Simulation summary

formula & space group & system & theory & surface energy [J/m²] \\
\hline
tetragonal strontium iron molybdate & I4/m, tetragonal & (100) surface, 8.3 Å thick & MACE-MPA-0 (machine-learned potential) & 0.9 \\